DFT results

Crystal  Space group  Method  Remark  Energy of mixing ΔE_mix (reference states: AgSb2F12 and AgAs2F12, both in space group P-1) [meV per atom]
AgSbAsF12  No. 1  LDA  doubtful: it includes the strain energy of another functional's geometry  1.134